Calculations on the reaction RuO2(OH)(μ-O)* + H2 → RuHO(OH)2(μ-O)* on methylated amorphous SiO2 (a model of SiOCH), with 2.8 Si-CH3 and 1.4 OH per nm², carrying the product of C-H* + RuO4 → C-(RuO4·H)* (1.45 nm² cell, gas at 10 Pa) with transition-state theory on HSE06-D3(BJ)//r2SCAN+rVV10 (remark: not checked against measurements; one patch of a glass that a learned potential made; the product can fall back, so it assumes a further step that takes 1 s; the slab may have a lower form) yield a log10 of net reaction events per site per second at 150 °C, disregarding competing reactions of -11.8, a log10 of net reaction events per site per second at 250 °C, disregarding competing reactions of -9.0, a log10 of net reaction events per site per second at 350 °C, disregarding competing reactions of -7.2 and a log10 of net reaction events per site per second at 450 °C, disregarding competing reactions of -5.9.